amorphous InGaZnO4, Ga atom (bonded to 4 O; 3.85 Å from the defect) at an O vacancy holding one H (charge +1; as H on metal; the missing O was bonded to 3 In and 1 Zn; nearest metals In at 2.1 Å, In at 2.3 Å, In at 2.4 Å, Zn at 2.4 Å and Zn at 3.0 Å) | r2SCAN (remark: such values missed their lab check; a learned potential made the glass) | nuclear quadrupole coupling constant C_Q of ⁷¹Ga -12.2 MHz | η (EFG) 0.59